{"formula": "LaGeI", "sg": "P-3m1", "case": "neutral Ge vacancy, 24-atom cell, from the pure elements", "xc": "HSE06+D3(BJ)", "remark": "doubtful: it includes the strain energy of another functional's geometry", "E_f [eV]": 0.79}
{"formula": "TiVAl₂", "sg": "P4/mmm, No. 123", "case": "(110) facet, 9.6 Å thick film", "xc": "SevenNet-l3i5 (machine-learned potential)", "specific surface energy [J/m^2]": 1.80}
{"formula": "ordered ReS₁.₅Se₀.₅", "sg": "P1̄, No. 2", "case": "two-dimensional structure, 1-layer slab", "xc": "LDA", "theoretical minimum direct band gap [eV]": 1.315}
{"formula": "Zn₃AsBr₂I", "sg": "Pm, No. 6", "case": "neutral iodine interstitial (Iᵢ), 28-atom cell, μi = μi(pure element)", "xc": "PBEsol", "E_f [eV]": 0.93}